rhombohedral perovskite LaAlO3, Va_{O}–Va_{La} complex, in its lowest form at each charge by DD-r2SCAN (remark: rough, as the host's stress is far from linear; depends on the cell's size; not checked against measurements) -> pressure coefficient of ε(+1/0) − EV -17 meV/GPa, shift per unit pressure of the (+1/0) trap depth measured from the conduction band edge, EC − ET 8 meV/GPa